Calculated properties

We ran r2SCAN on the (0001) facet of 6H-perovskite Ba$_{3}$YRu$_{2}$O$_{9}$ (outermost layer a half layer of Y, subsurface 3 O) and found that its surface energy σ is 1.46 J/m^2.
We ran HSE06 on a Li$_\text{Zn}$ center in BeZnGe$_{2}$As$_{4}$ (space group No. 82) and found that its charge-state transition level (0/−) referenced to the VBM is 0.03 eV and its charge-state transition level (0/−) under the CBM is 1.28 eV.
When a Si$_\text{Al}$ center in quartz-type AlAsO$_{4}$ is calculated with r²SCAN with HSE06 band edges, the unpaired electron number in the q = +1 state is 0.00, the unpaired electron number in the q = 0 state is 1 and the unpaired electron number in the q = -1 state is 0.00.
When the (10-12) surface of SrAg2S2 (space group P-3m1) (ending in S over Ag, from the bulk band edges) is calculated with HSE06, the ionization energy is 5.37 eV.